First-principles data

When C interstitial near the nitrided SiO2/4H-SiC interface on the polar (0001) and (000-1) faces (5.5 Å into the amorphous SiO2 from interface 1, the Si face, (0001), of 4H-SiC against nitrided SiO2, bonded to 1 O + 1 Si at charge +2, bonded to 1 O + 2 Si at charge -1) is calculated with hybrid DFT (HSE06) (remark: one site in one model; this method missed its lab check), the isotropic C-13 hyperfine parameter of the atom with the largest spin population, charge +1 is 226.3 MHz.